Calculated properties

formula  system  theory  remark  result
otherwise H-terminated Si(110)  reaction PH2* + H* → PH* + H2(g) (elimination from an adsorbed fragment; the group's H leaves with the other site's H) at two bonded surface atoms (Ge-PH2 and Ge-H), cell area 1.25 nm²  HSE06-D3(BJ)//r2SCAN+rVV10  not checked against measurements; the path's product lies well above the lowest  reverse barrier from the adsorbed products 0.06 eV
Ga dangling bond backed by two As atoms and one O atom near the Al2O3 interface with the cation-terminated (001) face of In0.5Ga0.5As  0.5 Å into the In0.5Ga0.5As from interface 1, the upper cation-terminated (001) face of In0.5Ga0.5As against Al2O3, total charge 0, reaction: among the atoms of Ga• + NH3, a step that breaks N-H and forms Ga-H and Al-O  HSE06 hybrid DFT  one path at one site in one model; a more direct path may be much lower; an end point may not be fully relaxed; the path dips below its end; the products have a lower arrangement; not checked against measurements  barrier height for the reverse reaction 0.32 eV
bare Al(111) surface  reaction Pt(MeCp)Me3 → Pt(MeCp)Me2* + Me* (dissociative adsorption), 1.10 nm² supercell  r2SCAN+rVV10  this method missed its lab check on barriers; a barrierless path may exist; a higher saddle may lie on the way; a lower path may exist; other bonds change too  activation energy for the back reaction 2.08 eV
a regular Hf-O bond near the interface of amorphous HfO2 on monolayer WS2  2.2 Å into the amorphous HfO2 from interface 1, total charge 0, reaction: Hf-O + HF → Hf-F + H-O  HISS  one path at one site in one model; a doubtful saddle; no saddle lies above both ends; not checked against measurements  barrier height for the reverse reaction 1.41 eV
Ge(100)-(2×1), with one Br on each dimer atom  etch step F(g) → F (on its neighbour Ge), with none of the surface's bonds parted (the first reaction of F• near the Ge-Ge back bond of (*Ge)2GeBr2; once the site has reacted with 1 Br2), 1.28 nm² cell  rev-vdW-DF2//r2SCAN+rVV10  r2SCAN+rVV10 missed its lab check on barriers; a barrierless path may exist; another bond may react more easily; includes the strain of a crowded layer; its electronic state is in doubt; one ligand starts as a bridge to another atom; semilocal DFT tends to lower or remove radicals' barriers; the etchant has already bound at the start; the saddle covers only part of the step; the saddle may be that of another motion  energy barrier for the back reaction 0.13 eV
a-SiO2 with an areal fluorine density of 4.1×10¹⁴ cm⁻²  etch step (*O)SiF3 + CF3(g) → *O• + SiF3(CF3)(g) (CF3• breaking the last Si-O back bond, from the Si side; once the site has reacted with 2 HF), four-coordinate silicon site, initial bond distances 1.56, 1.57 and 1.57 Å to fluorine and 1.60 Å to oxygen, 1.45 nm² cell  HSE06-D3(BJ)//r2SCAN+rVV10 with a CCSD(T) cluster correction  this method missed its lab check on barriers; a lower path may exist; one patch of a glass that a learned potential made; one site of one small amorphous model; other bonds change too; semilocal DFT tends to lower or remove radicals' barriers; the surface is metastable, as it has a lower form  reverse barrier from the adsorbed products 0.88 eV; overall energy barrier, desorption included (largest energy rise from any state to any later state) 3.64 eV
hydroxylated wurtzite ZnO(0001) with 5.6 bridging OH per nm²  etch step *Zn + *OH + HF(g) + H2O(g) → *Zn-F + H2O(g) + H2O(g) (HF turning OH into H2O, with H2O as the proton's relay), cell area 1.08 nm²  rev-vdW-DF2//r2SCAN+rVV10  not checked against measurements; a higher saddle may lie on the way; other bonds change too; the polar slab has an unscreened field; the saddle covers only a later part of the step; the saddle covers only part of the step  reverse barrier from the adsorbed products 0.45 eV
O vacancy near the interface of monoclinic HfO2(001) on amorphous SiO2  6.0 Å into the amorphous SiO2 from interface 1, total charge 0, reaction: Si-Si + HCl → Si-Cl + H-Si  r2SCAN meta-GGA  one path at one site in one model; not checked against measurements  barrier height for the reverse reaction 1.92 eV